Calculated properties

Q: What does r2SCAN+U give for Fe2AlMoO6 (space group P1)?
A: The maximum atomic magnetic moment μ_max is 3.86 μB, the magnetization is 0.79 T and the energy by which FM order is favored over the best competing order is 28 meV per magnetic atom.

Q: What does r2SCAN+rVV10 give for YFeI (space group P63/mmc) (remark: the magnetic order is undecided)?
A: The maximum atomic magnetic moment μ_max is 1.88 μB, the magnetization is 0.18 T, the magnitude of the spin polarization at the Fermi level is 64 % and the energy by which FM order is favored over the best competing order is 0.0 meV per magnetic atom.

Q: What does r2SCAN+U give for FeTi2O4 (space group C2/c)?
A: The maximum atomic magnetic moment μ_max is 3.33 μB and the magnetization is 0.29 T.

Task: estimate the r2SCAN+U result for LiNiFeF5 (space group C2/c).
Answer: maximum atomic magnetic moment μ_max 3.44 μB, magnetization 0.00 T and energy by which FM order is favored over the best competing order -3.8 meV per magnetic atom

Q: What does r²SCAN give for Co5Ni (space group P4/mmm)?
A: The maximum atomic magnetic moment μ_max is 2.07 μB, the magnetization is 1.82 T, the magnitude of the spin polarization at the Fermi level is 72 % and the energy by which FM order is favored over the best competing order is 178 meV per magnetic atom.

Task: estimate the r2SCAN+U result for TlSr2CoO5 (space group P4/mmm).
Answer: maximum atomic magnetic moment μ_max 2.76 μB, magnetization 0.00 T and energy by which FM order is favored over the best competing order -2.5 meV per magnetic atom

Task: estimate the r2SCAN+rVV10 result for LiPdCl3 (space group R3c).
Answer: maximum atomic magnetic moment μ_max 1.00 μB, magnetization 0.00 T and energy by which FM order is favored over the best competing order -177 meV per magnetic atom

Q: What does r2SCAN+rVV10 give for TiVO4 (space group P21)?
A: The maximum atomic magnetic moment μ_max is 0.74 μB, the magnetization is 0.19 T and the energy by which FM order is favored over the best competing order is 2 meV per magnetic atom.

Q: What does r2SCAN+rVV10 give for KFe2Se2 (space group C2/m)?
A: The maximum atomic magnetic moment μ_max is 3.02 μB, the magnetization is 0.00 T and the magnitude of the spin polarization at the Fermi level is 0.0 %.

Q: What does r2SCAN+rVV10 give for Au2ReCl6 (space group C2/m)?
A: The maximum atomic magnetic moment μ_max is 1.68 μB, the magnetization is 0.00 T and the energy by which FM order is favored over the best competing order is -15 meV per magnetic atom.

Task: estimate the r2SCAN+U result for Sr4Fe2O6(CO3) (space group Fmm2).
Answer: maximum atomic magnetic moment μ_max 3.77 μB, magnetization 0.00 T and energy by which FM order is favored over the best competing order -202 meV per magnetic atom

Task: estimate the r2SCAN+U result for Ba3Ni3O8 (space group P-3m1) (remark: the magnetic order is undecided).
Answer: maximum atomic magnetic moment μ_max 1.88 μB, magnetization 0.34 T, magnitude of the spin polarization at the Fermi level 100 % and energy by which FM order is favored over the best competing order -26 meV per magnetic atom

Q: What does r2SCAN+U give for AgFe2OF5 (space group Amm2)?
A: The maximum atomic magnetic moment μ_max is 3.86 μB, the magnetization is 0.00 T and the energy by which FM order is favored over the best competing order is -210.4 meV per magnetic atom.

Q: What does GGA-PBE give for GdRu4Si3B (space group P4/nmm)?
A: The maximum atomic magnetic moment μ_max is 6.95 μB, the magnitude of the spin polarization at the Fermi level is 2 % and the energy by which FM order is favored over the best competing order is 0.0 meV per magnetic atom.

Q: What does r²SCAN give for LiCrSe2 (space group Pnma)?
A: The maximum atomic magnetic moment μ_max is 2.91 μB, the magnetization is 0.00 T and the energy by which FM order is favored over the best competing order is -0.9 meV per magnetic atom.

Q: What does r2SCAN+rVV10 give for lanthanum monochloride (space group R-3m) (remark: the magnetic order is undecided)?
A: The maximum atomic magnetic moment μ_max is 0.27 μB, the magnetization is 0.16 T and the magnitude of the spin polarization at the Fermi level is 63 %.